{"formula": "rhombohedral Fe5NiO8", "sg": "R-3m, No. 166", "xc": "PBE", "remark": "not the ground state", "formation energy from the elements [eV per atom]": -1.03}